First-principles data

Mo(110) surface with a 1/2 ML (2×1) oxygen overlayer in threefold sites, surface Mo atom (bonded to 2 O and 10 Mo, and to Cl of the adsorbate; 1.1 Å below the adsorbate-free surface's top heavy atom) beside reacted SiHCl3 (split into Cl2HSi (on O) and Cl (on Mo)), 0.89 nm⁻² coverage
functional: r2SCAN ΔSCF on r2SCAN+rVV10 geometries
remark: its lab check passed, but had no case like this; other products may be lower
binding energy of the Mo 3d5/2 photoemission line (zero at the Fermi level, calibrated using one measured line): 228.30 eV
Mo 3d5/2 core-level shift with respect to the substrate line: 0.41 eV
initial-state contribution to the substrate-referenced molybdenum 3d5/2 binding-energy shift: 0.55 eV
screening component of the substrate-referenced molybdenum 3d5/2 binding-energy shift: -0.14 eV